DFT results

1. Cs2Na3ScTe4 [C222]: r2SCAN+rVV10 mean atomic volume 38.2 Å3/atom
2. Cs2CdBr2Cl2 [P21/m]: r2SCAN+rVV10 E_f -1.80 eV/atom